| Crystal | Space group | Case | Theory | Remark | n$_{avg}$ (long-wavelength limit, mean over directions) | measured |
|---|---|---|---|---|---|---|
| rock-salt ZnO | Fm-3m | - | PBE | doubtful | 2.352 | ZnO (P63mc): refractive index 2 (visible) |
| rhombohedral LaYAl$_2$O$_6$ | R32 | +3.6% strain applied along the [11$\bar{2}$0] axis | PBEsol | - | 2.123 | - |